First-principles data

[r2SCAN meta-GGA] Pt4B (No. 51): density = 18.15 g/cm³, cohesive energy = 5.96 eV/atom, states at Fermi level = 0.56 per eV per atom
[DFT (PBE)] CsNdTe2 (No. 194): density = 5.22 g/cm³, energy above competing phases = -76 meV/atom
[r2SCAN+D4] (PCl4)(SO3Cl) (No. 146): density = 2.00 g/cm³, energy above competing phases = 85 meV/atom
[r2SCAN meta-GGA] PbIr2S4 (No. 227), nonmagnetic calculation: density = 8.06 g/cm³, cohesive energy = 4.55 eV/atom
[r2SCAN+rVV10] Mg3As2Cl12 (No. 143): density = 2.52 g/cm³, energy above competing phases = 12 meV/atom, cohesive energy = 3.20 eV/atom
[r2SCAN meta-GGA] FeO2 (iron dioxide) (No. 122): density = 3.28 g/cm³, cohesive energy = 4.61 eV/atom, states at Fermi level = 0.121 per eV per atom
[r2SCAN meta-GGA] TaW2N3 (No. 123): density = 13.81 g/cm³, cohesive energy = 7.02 eV/atom, states at Fermi level = 0.218 per eV per atom
[r2SCAN meta-GGA] ScAuSi (No. 189): density = 8.61 g/cm³, energy above competing phases = 9 meV/atom, cohesive energy = 4.84 eV/atom, states at Fermi level = 0.22 per eV per atom